* Ti-doped 4H-SiC (P6₃mc, 1.56% of Si sites substituted, 7.6×10²⁰ cm⁻³), ordered array of neutral impurities on quasi-cubic (k) sites, 4 nearest-neighbor C, pure host's r2SCAN lattice, local symmetry 3m, spin-orbit coupling neglected: DFT (r2SCAN) (remark: not checked against measurements; another form is close in energy, and other methods may prefer it) average energy of the lowest Ti d-like level in the conduction band referenced to the VBM 2.87 eV, bottom of the lowest Ti d level in the conduction band, above the valence band edge 2.65 eV, upper edge of the lowest Ti d-derived band in the conduction band, above the VBM 3.24 eV, occupation of the lowest Ti d level in the conduction band 0.0 %, share on Ti of the lowest Ti d level in the conduction band 63 %